With r2SCAN+rVV10, we obtain for epsilon-Hf$_{3}$N$_{2}$ (partner: GaN(10-10), face: (0 0 1)) a work of adhesion W$_{ad}$ on GaN(10−10) (r2SCAN+rVV10) of 3.89 J m-2.